Simulation summary

In2Ga2AlP5 (space group Cm) by PBEsol (remark: doubtful) => electron band mass 0.11 m_0
AlInZn4O7 (space group P63/mmc, #194) by PBE => electron band mass 0.22 m_0
PbTiSrBaO6 (space group Pmm2, #25), +2.4% biaxial strain in the (001) plane by PBE => electron band mass 0.57 m_0
VTaO5 (space group Pm, #6) by PBE (remark: doubtful) => electron band mass 0.84 m_0
hexagonal GaInO3 (space group P63/mmc, #194), -1% biaxial strain in the (0001) plane by rev-vdW-DF2 => electron band mass 0.19 m_0
Zn2SSe (space group P3m1), +0.8% biaxial strain in the (0001) plane by r2SCAN => electron band mass 0.16 m_0
KNaSeO4 (space group P-3m1) by AM05 => electron band mass 0.58 m_0
PbCs2O3 (space group Cmcm, #63), +3% biaxial strain in the (001) plane, other dimensions held by PBEsol => electron band mass 0.43 m_0